Computed values

Within PBEsol on r²SCAN geometries, vacancy-assisted chromium migration in Nb₂N (niobium subnitride) (P3̄1m) (replacing niobium, with a niobium-site vacancy as its partner) (remark: the same calculation in r2SCAN missed its lab check) is found to have an activation energy of diffusion at a fixed vacancy concentration of 2.87 eV.
gaseous SeMe(OtBu) (name: (tert-butoxo)(methyl)selenium) was studied in ωB97M-V without VV10//ωB97X-D3(BJ), where its net dipole moment equals 1.58 D.
Within r2SCAN meta-GGA, the Sc_Al-Si_Al complex in wurtzite aluminium nitride (charge +1, atom: Sc with 4 N at 2.03 to 2.09 Å, part of the defect) is found to have a Sc Bader charge q (ground state) of 1.86 e.
An O atom (bonded to 3 Ga; 3.82 Å from the defect) (the higher in coupling of 2 such) at an O vacancy holding two H (charge 0; as two H on metals; the missing O was bonded to 2 Ga and 1 Zn; nearest metals Ga at 1.8 Å, Ga at 2.4 Å, Zn at 2.6 Å, Ga at 3.0 Å and Ga at 3.6 Å) in amorphous mixed oxide of indium, gallium and zinc in the atomic proportions 1:4:1 was studied in r2SCAN meta-GGA (remark: such values missed their lab check; a learned potential made the glass; includes a lasting rearrangement of the glass), where its ¹⁷O quadrupolar coupling constant C_Q equals 5.70 MHz and its quadrupolar asymmetry parameter η_Q equals 0.04.
Within r2SCAN meta-GGA, an O atom (bonded to 2 Ga and 1 Zn; 3.60 Å from the defect) at interstitial H (charge -1; as H on metal; nearest metals Ga at 1.6 Å, Zn at 2.0 Å, Ga at 3.1 Å, Zn at 3.1 Å and Zn at 3.2 Å) in amorphous Ga-Zn oxide (Ga:Zn = 5:1) (remark: not checked against measurements; a learned potential made the glass; usually not the lowest form at this charge; includes a lasting rearrangement of the glass; without the cell's charged background, about 0.2 eV higher per unit of positive charge; with the core hole its sign may differ) is found to have an initial-state contribution to the O 1s binding energy shift from the average over O atoms in the defect-free film of -0.21 eV and an O 1s binding energy shift without final-state effects, relative to the same atom in the absence of the defect of -0.10 eV.
Within r²SCAN with semicore states, an O atom (bonded to 1 In and 2 Ga at 1.86 to 2.20 Å) in amorphous indium-gallium oxide (1:2 In:Ga) (non-defective cell, melt-quench realization 8) (remark: such values missed their lab check; a learned potential made the glass) is found to have a ¹⁷O quadrupolar coupling constant C_Q of 2.90 MHz.
Within RPBE ΔSCF on r²SCAN+rVV10 geometries, a Cl atom (in ClH2Si; bonded to Si, and to Cu of the surface) of reacted SiH2Cl2 (split into ClH2Si (on Cu) and Cl (on Cu)) on clean Cu(100) (surface coverage 0.99 nm⁻²) (remark: not checked against measurements; other products may be lower) is found to have a Cl 2p3/2 binding energy shift relative to Cl bonded to Si in gas-phase SiH₂Cl₂ (work function of the adsorbate-free surface added) of -2.78 eV.
the reactant adduct in the vapor-phase protolysis step BBr₃ + HN(CH₃)₂ → BBr₂N(CH₃)₂ + HBr (singlet spin state) was studied in ωB97X-D3(BJ), where its H–Br distance (bond formed in the reaction) equals 2.92 Å and its Mayer bond index of the H-Br bond that the reaction creates equals 0.00.
GaN(101̄0) passivated by one NH₂ on each outermost Ga and one H on each outermost N, with 2.0 HCl per nm² adsorbed (surface area of 0.99 nm² per cell) was studied in HSE06//r²SCAN+rVV10, where its E_vac(modified) − E_vac(unmodified), each relative to the potential deep in the slab equals 1.02 eV.
A Ga atom (bonded to 4 O; 3.77 Å from the defect) at an O vacancy holding one H (charge -1; as H on metal; the missing O was bonded to 3 Ga; nearest metals Ga at 1.4 Å, Ga at 1.7 Å, Ga at 2.1 Å, Ga at 3.1 Å and Ga at 3.5 Å) in Ga₂O₃ (amorphous) was studied in LAK on r²SCAN geometries (remark: such values missed their lab check; a learned potential made the glass; metals trap two of the electrons), where its gallium-71 quadrupolar coupling C_Q equals -20.2 MHz.
the formation of Si* and Me-amd* from SiN(C(CH₃)(NCH₃))(CH₃)* on the (0001) facet of Co (Me-amd: N,N'-dimethylacetamidinate) was studied in optB88-vdW//rev-vdW-DF2 (remark: not checked against measurements), where its reaction energy with each species adsorbed separately equals 0.01 eV.
Pd at the coincidence interface of Rh(111) with β-Si3N4(0001) (one solute atom per 1.56 nm², matched at 25:3 surface cells, rotated by 30°, Si3N4 strained by 2% and 2%) was studied in DFT (PBEsol) (remark: the same calculation in r2SCAN missed its lab check; an idealized interface, with no sites tried inside the Si3N4; the fracture surfaces are metastable; includes a transfer of charge that parted faces wouldn't have), where its Rice-Wang embrittlement energy per solute atom, signed negative for embrittlers and positive for cohesion enhancers, solute ending up on the Si₃N₄ fracture surface equals 0.35 eV.